Task: estimate the harmonic transition-state theory on RPBE//rev-vdW-DF2 result for the reaction Hf(Cp)* → Hf(cyclo[CCHCHCHCH])* + H* on Hf/N-terminated HfN(100).
Answer: log10 of the forward rate constant in s⁻¹ (200 °C) -2.7, log10 of the forward rate constant in s⁻¹ (300 °C) -0.1, log10 of the forward rate constant in s⁻¹ (400 °C) 1.8 and log10 of the backward rate constant in s⁻¹ (300 °C, per site at unit coverages) 0.5

Q: What does harmonic transition-state theory on RPBE//rev-vdW-DF2 give for the reaction AlH(N(CH3)2)* → AlH* + N(CH3)2* on Al/Cu-terminated θ-CuAl2(101)?
A: The log10 of the forward rate constant in s⁻¹ (200 °C) is 2.7, the log10 of the forward rate constant in s⁻¹ (300 °C) is 4.5, the log10 of the forward rate constant in s⁻¹ (400 °C) is 5.8 and the log10 of the backward rate constant in s⁻¹ (300 °C, per site at unit coverages) is 4.9.

Q: What does harmonic transition-state theory on rev-vdW-DF2 give for *MoO2F2 → *MoO2F + *F on Mo(110) predosed with silicon to 10.7 atoms nm⁻² (surface cell area 1.12 nm²) (remark: this method missed its lab check on clean surfaces' barriers; the surface itself rearranges; an adsorbed state may be short-lived; no saddle, as the path falls straight to the products; may be too fast, as any rise to the separated fragments isn't counted)?
A: The log10 of the forward rate constant in s⁻¹ (200 °C) is 12.1, the log10 of the forward rate constant in s⁻¹ (300 °C) is 12.2 and the log10 of the forward rate constant in s⁻¹ (400 °C) is 12.3.

Task: estimate the harmonic transition-state theory on rev-vdW-DF2 result for the reaction Zr(CH3CH(CH2)CH3)CpCl2* → Zr(CH3C(CH2)CH3)CpCl2* + H* on Al-terminated D023-ZrAl3(110) (remark: this method missed its lab check on barriers; the barrier may be too low, as DFT didn't follow the whole path).
Answer: log10 of the forward rate constant in s⁻¹ (200 °C) 8.9, log10 of the forward rate constant in s⁻¹ (300 °C) 9.6 and log10 of the forward rate constant in s⁻¹ (400 °C) 10.1

Task: estimate the harmonic transition-state theory on rev-vdW-DF2 result for the reaction cyclo[CCHCH2CHCCHCH2CH]* + O* → cyclo[CCCH2CHCCHCH2CH]* + OH* on Pt(111) (remark: this method missed its lab check on barriers).
Answer: log10 of the forward rate constant in s⁻¹ (200 °C, per site at unit coverages) -0.8, log10 of the forward rate constant in s⁻¹ (300 °C, per site at unit coverages) 1.7, log10 of the forward rate constant in s⁻¹ (400 °C, per site at unit coverages) 3.5 and log10 of the backward rate constant in s⁻¹ (300 °C, per site at unit coverages) 3.2

Q: What does harmonic transition-state theory on r2SCAN+rVV10//rev-vdW-DF2 give for the dissociation of adsorbed HCOOH into adsorbed COOH and H on PF3-precovered Rh(111) (3.0 PF3 per nm²) (surface cell area 1.01 nm²) (remark: the same calculation in rev-vdW-DF2 missed its lab check on clean surfaces' barriers; the slab's lower magnetic state isn't used)?
A: The log10 of the forward rate constant in s⁻¹ (200 °C) is 9.0, the log10 of the forward rate constant in s⁻¹ (300 °C) is 9.7, the log10 of the forward rate constant in s⁻¹ (400 °C) is 10.1 and the log10 of the backward rate constant in s⁻¹ (300 °C, per site at unit coverages) is 2.9.

Q: What does harmonic transition-state theory on optB88-vdW//rev-vdW-DF2 give for the reaction (Cp)* → cyclo[CCHCHCHCH]* + H* on Si-terminated HfSi(210) (axes b < c < a) (remark: the same calculation in rev-vdW-DF2 missed its lab check on barriers)?
A: The log10 of the forward rate constant in s⁻¹ (200 °C) is -1.7, the log10 of the forward rate constant in s⁻¹ (300 °C) is 0.8, the log10 of the forward rate constant in s⁻¹ (400 °C) is 2.6 and the log10 of the backward rate constant in s⁻¹ (300 °C, per site at unit coverages) is 1.5.

Task: estimate the harmonic transition-state theory on rev-vdW-DF2 result for splitting of CC(O)CO* into co-products CCO* and CO* on the (100) face of iridium (remark: this method missed its lab check on barriers).
Answer: log10 of the forward rate constant in s⁻¹ (200 °C) 12.0, log10 of the forward rate constant in s⁻¹ (300 °C) 12.2, log10 of the forward rate constant in s⁻¹ (400 °C) 12.4 and log10 of the backward rate constant in s⁻¹ (300 °C, per site at unit coverages) -2.7

Task: estimate the harmonic transition-state theory on RPBE//rev-vdW-DF2 result for the reaction Ti(CH3CH(CH3)O)4* → Ti(CH3CH(CH3)O)3(CH3C(CH3)O)* + H* on Si-terminated C54-TiSi2(111) (remark: DFT didn't follow the whole path; the reactant is unbound in this method, so this means little).
Answer: log10 of the forward rate constant in s⁻¹ (200 °C) -3.4, log10 of the forward rate constant in s⁻¹ (300 °C) -0.7 and log10 of the forward rate constant in s⁻¹ (400 °C) 1.2

Task: estimate the harmonic transition-state theory on r2SCAN+rVV10//rev-vdW-DF2 result for CH3CHCH2* → CH3CHCH* + H*, Al/Cu-terminated η2-CuAl(001), axes b < c < a (remark: the same calculation in rev-vdW-DF2 missed its lab check on barriers).
Answer: log10 of the forward rate constant in s⁻¹ (200 °C) 0.8, log10 of the forward rate constant in s⁻¹ (300 °C) 3.0, log10 of the forward rate constant in s⁻¹ (400 °C) 4.6, log10 of the backward rate constant in s⁻¹ (300 °C, per site at unit coverages) 7.7 and log10 of the reaction probability per collision from the gas (300 °C) -3.9

Task: estimate the harmonic transition-state theory on RPBE//rev-vdW-DF2 result for the reaction Ru(CH2CHCHCH2)(PhEt)* + O* → Ru(PhEt)* + CH2CHCHCH2O* on Ru(0001) (PhEt: ethylbenzene) (remark: a bond is so stretched that an adsorbate may be little more than its pieces; the barrier may be far too high, as the path may not begin at the reactant's lowest pose; only an estimate, as no saddle converged).
Answer: log10 of the forward rate constant in s⁻¹ (200 °C, per site at unit coverages) -13.3, log10 of the forward rate constant in s⁻¹ (300 °C, per site at unit coverages) -8.8 and log10 of the forward rate constant in s⁻¹ (400 °C, per site at unit coverages) -5.6

Q: What does harmonic transition-state theory on r2SCAN+rVV10//rev-vdW-DF2 give for the reaction Al(CH3CH(CH2)CH3)2(dmap)* → Al(CH3CH(CH2)CH3)(dmap)* + CH3CH(CH2)CH3* on Al-terminated NiAl(100) (dmap: 1-dimethylamino-2-propoxide) (remark: the same calculation in rev-vdW-DF2 missed its lab check on barriers)?
A: The log10 of the forward rate constant in s⁻¹ (200 °C) is 7.8, the log10 of the forward rate constant in s⁻¹ (300 °C) is 8.6, the log10 of the forward rate constant in s⁻¹ (400 °C) is 9.2, the log10 of the backward rate constant in s⁻¹ (300 °C, per site at unit coverages) is 1.8 and the log10 of the reaction probability per collision from the gas (300 °C) is 0.0.

Q: What does harmonic transition-state theory on r2SCAN+rVV10//rev-vdW-DF2 give for PF2* → PF* + F* on Co/Si-terminated CoSi2(110) (remark: the same calculation in rev-vdW-DF2 missed its lab check on barriers)?
A: The log10 of the forward rate constant in s⁻¹ (200 °C) is 5.8, the log10 of the forward rate constant in s⁻¹ (300 °C) is 7.1, the log10 of the forward rate constant in s⁻¹ (400 °C) is 8.1 and the log10 of the backward rate constant in s⁻¹ (300 °C, per site at unit coverages) is 1.4.

Q: What does harmonic transition-state theory on r2SCAN+rVV10//rev-vdW-DF2 give for the splitting of CH3N(CH)CHC(CH2)O* into CH3NCHC(CH2)O* and CH* on the (010) face of NiSi terminated by nickel and silicon (b the shortest axis, c the longest) (remark: the same calculation in rev-vdW-DF2 missed its lab check on barriers)?
A: The log10 of the forward rate constant in s⁻¹ (200 °C) is 0.5, the log10 of the forward rate constant in s⁻¹ (300 °C) is 2.6, the log10 of the forward rate constant in s⁻¹ (400 °C) is 4.1 and the log10 of the backward rate constant in s⁻¹ (300 °C, per site at unit coverages) is -5.8.

Task: estimate the harmonic transition-state theory on RPBE//rev-vdW-DF2 result for the decomposition of Si2Cl6* to SiCl2SiCl3* + Cl* over silicon-terminated Mo3Si(110) with preadsorbed fluorine (14.8 atoms/nm²) (surface cell area 1.35 nm²) (remark: the surface itself rearranges; the layer rearranges into a lower form than its reference; the layer has a lower arrangement that the search missed; counts from the reactant's rearranged layer; the top may be too high, as its layer is in a higher form than the reactant's; may include a further rebuilding of the surface; a lower path may have been missed; may be too fast, as any rise to the separated fragments isn't counted; the reactant is unbound in this method, so this means little).
Answer: log10 of the forward rate constant in s⁻¹ (200 °C) -31.9, log10 of the forward rate constant in s⁻¹ (300 °C) -24.3 and log10 of the forward rate constant in s⁻¹ (400 °C) -19.0

Task: estimate the harmonic transition-state theory on RPBE//rev-vdW-DF2 result for the reaction Rh(CH2CHCH2)(CO)2* → Rh(CH2CHCH2)(CO)* + CO* on Al/Rh-terminated RhAl(110) precovered with 5.9 CH3 per nm² (surface cell area 1.01 nm²) (remark: the saddle has no imaginary mode on a rigid slab; may be too fast, as any rise to the separated fragments isn't counted; the reactant is unbound in this method, so this means little).
Answer: log10 of the forward rate constant in s⁻¹ (200 °C) 9.3, log10 of the forward rate constant in s⁻¹ (300 °C) 9.9 and log10 of the forward rate constant in s⁻¹ (400 °C) 10.3